Simulation summary

Calculations on the reaction O-H* + Mo(NtBu)2(NMe2)2 → O-Mo(NtBu)2(NMe2)* + HNMe2 (Mo(NtBu)2(NMe2)2 = bis(tert-butylimido)bis(dimethylamido)molybdenum) at a full inhibitor layer of bis(dimethylamino)dimethylsilane (bound by SiMe2(NMe2)2 + H* → SiC4H12N* + C2H7N; 1.8 per nm²) on amorphous Al2O3 with 7.2 OH/nm² (A = 1.11 nm² per cell) with r2SCAN+rVV10 (remark: not checked against measurements; one patch of a glass that a learned potential made; the slab has a lower form) yield a ΔE, separated reactants → adsorbed products of -0.08 eV.